ωB97M-V//ωB97X-D3(BJ) gives the gas-phase reaction e + RuCl2(CO) → RuCl(CO) + Cl⁺ + 2e (remark: not checked against measurements; a ground state's spin is unsure) a thermochemical threshold at 0 K of 16.39 eV.